First-principles data

crystal, system, theory, remark, shortest edge length of the pseudo-cubic unit cell [Å], middle pseudocubic lattice parameter [Å], longest pseudocubic lattice parameter [Å]
Sm-doped tetragonal (P42/nmc) HfO₂ with Sm on 6.25% of cation sites and compensating vacancies on 1.56% of O sites, "relaxed lattice parameters and positions (zero stress), one Hf₃₀Sm₂O₆₃ SQS, no configurational averaging", r²SCAN+rVV10, "not checked against measurements; the tetragonal cell is distorted, and is tetragonal only on average", 5.079, 5.108, 5.139